{"formula": "Cl in place of one Al atom in the top plane of the Al/Ru-terminated RuAl(110) surface", "case": "Cl relaxes off the site", "xc": "r2SCAN+rVV10 on rescaled rev-vdW-DF2 geometries", "remark": "the same calculation in rev-vdW-DF2 missed its lab check on pure metals; the slab may have a lower magnetic state", "Cl_Al defect formation energy with chemical potentials fixed by gas-phase HCl minus ½ H2 for Cl and the elemental solid for Al [eV]": 1.51, "seg. energy (ref. like site at depth 4.2 Å, negative favors this site) [eV]": -3.73}
{"formula": "InGaZnO4 (R3m) with [Sc_In] = 7.7×10²⁰ cm⁻³ (6.25% of all In sites)", "case": "Ga and Zn ordered into separate layers, periodic impurities in the neutral charge state, lattice vectors from r2SCAN before doping, SOC off", "xc": "LAK on r2SCAN geometries", "remark": "not checked against measurements", "mean energy of the Sc d level in the conduction band relative to the VBM [eV]": 5.16, "bottom of the Sc d level in the conduction band, measured from the valence band maximum [eV]": 4.95, "energy above the valence band edge of the top of the Sc d level in the conduction band [eV]": 5.37, "electron occupancy of the resonant Sc d level in the CB [%]": 0.0, "Sc character of the Sc d level in the conduction band [%]": 62}
{"formula": "substitutional F at the Si site 4.2 Å below the Ru/Si-terminated CsCl-type RuSi(110) surface", "xc": "RPBE on rescaled rev-vdW-DF2 geometries", "remark": "the same calculation in rev-vdW-DF2 missed its lab check on pure metals", "F_Si defect formation energy with chemical potentials fixed by gas-phase HF minus ½ H2 for F and the elemental solid for Si [eV]": 4.05}
{"formula": "a-SiO2 functionalized with OH at 4.1 groups/nm²", "case": "C atom (in a molecule with no bond to the surface; bonded to 2 H and 2 C; one of 2 alike) of intact adsorbed BuNH2, adsorbed at a surface density of 0.69 × 10¹⁴ per cm²", "xc": "r2SCAN+rVV10", "remark": "one small patch, and a learned potential made the glass; the surface is metastable, as it has a lower form", "bond length d(C-H) [Å]": 1.10, "minimum C–C bond length [Å]": 1.52, "C-C bond length (max) [Å]": 1.53, "vertical distance above the highest heavy atom of the adsorbate-free surface [Å]": -0.8}
{"formula": "Si(110) with a monolayer of H (one on each outermost Si atom)", "case": "etch step (*Si)(*SiH)2SiH + H2O(g) + H2O(g) → (*Si)(*SiH)2Si(OH) + H2(g) + H2O(g) (H2O replacing H, with a second H2O as the proton's relay), supercell cross-section 1.25 nm²", "xc": "transition-state theory on r2SCAN+rVV10", "remark": "this method missed its lab check on barriers", "log10 of the elementary-step rate constant in s⁻¹ from the adsorbed state at T = 25 °C": -10.8, "log10 of the elementary-step rate constant in s⁻¹ from the adsorbed state at T = 250 °C": -2.4, "log10 of the elementary-step rate constant in s⁻¹ from the adsorbed state at T = 600 °C": 1.9}
{"formula": "InGaZnO4", "sg": "P2/m", "case": "silicon atom occupying a gallium lattice site complexed with a silicon atom occupying a gallium lattice site (Si_Ga–Si_Ga), Ga and Zn ordered in rows, charge +2, Ci but nearly C2h symmetry, atom: one of the defect's two Si, with 4 O as neighbours", "xc": "r²SCAN", "highest local vibrational mode (LVM) frequency with only this atom allowed to move [1/cm]": 669, "ν̃_E (intermediate-stiffness axis, all other atoms fixed) [1/cm]": 634, "Einstein wavenumber along the softest principal axis (all other atoms fixed) [1/cm]": 574}
{"formula": "asymmetric 51.7° grain boundary (6 -8 5)/(2 0 -1) (Σ25) in bcc Mo", "xc": "r²SCAN", "maximum interstitial hole radius, hole centre to nearest atom centre [Å]": 2.20}
{"formula": "rutile NbO2", "case": "cell and coordinates from the r²SCAN meta-GGA", "xc": "LAK + Boltzmann transport with a constant mean free path", "remark": "the same calculation in r2SCAN missed its lab check; the lattice has imaginary phonons at 295 K in one or more functionals; so anisotropic that a polycrystal's value can lie far from the mean", "apparent charge-carrier density from the modulus of the mean Hall constant at 295 K [×10²² cm⁻³]": 2.92, "Hall mobility per nanometre of carrier mean free path (T = 295 K) [cm2/V·s]": 1.80}